Calculations on scheelite HfGeO₄ ((110) in-plane biaxial strain of +2.4%) with DFT (r2SCAN) yield a median energy of the optical transitions of 9.848 eV and a mean in-plane stress, positive in tension of 8.675 GPa.

Calculations on tetragonal Cu₂BeGeS₄ in I-4, tetragonal with DFT (r2SCAN) yield a median energy of the optical transitions of 5.457 eV.

Calculations on monoclinic PdGeO₃ in C2/m, monoclinic with r²SCAN+rVV10 yield a median energy of the optical transitions of 6.151 eV.

Calculations on orthorhombic Al₂Ga₂ZnMgO₈ in Imm2, orthorhombic with r²SCAN+D4 yield a median energy of the optical transitions of 12.05 eV.

Calculations on beta-SnCsBr₃ with DFT (PBEsol) yield a median energy of the optical transitions of 3.628 eV.

With r²SCAN+rVV10, we obtain for epsilon-MoO₃ ((001) in-plane biaxial strain of -1.5%) a median energy of the optical transitions of 5.888 eV, an energy relative to the unstrained cell of 4.718 meV/atom and a mean in-plane stress, positive in tension of -4.081 GPa.

Calculations on tetragonal TiSr₄Ba₂O₈ in I4/mmm, tetragonal with HLE16 yield a median energy of the optical transitions of 8.517 eV.

With r²SCAN+D3(BJ), we obtain for RuO4 in C2/c (+0.75% uniaxial strain along [100]) a median energy of the optical transitions of 4.703 eV, an energy relative to the unstrained cell of -0.015 meV/atom and a uniaxial stress, positive in tension of 0.202 GPa.

With MN15, we obtain for monoclinic SnAg₂SrS₃Se in P2₁, monoclinic a median energy of the optical transitions of 7.712 eV.

Calculations on Xe in Fm-3m with r²SCAN+D3(BJ) yield a median energy of the optical transitions of 10.77 eV.

Calculations on rhombohedral PtN₂O₂ in R-3m, rhombohedral (uniaxial strain ∥ [1-100]: +2.4%) with r²SCAN+D3(BJ) yield a median energy of the optical transitions of 5.178 eV, an energy relative to the unstrained cell of 4.372 meV/atom and a uniaxial stress, positive in tension of 4.611 GPa.

Calculations on ZnAl2O4 in I41/amd (on the lattice of ZnV2O4) with DFT (r2SCAN) yield a median energy of the optical transitions of 12.04 eV.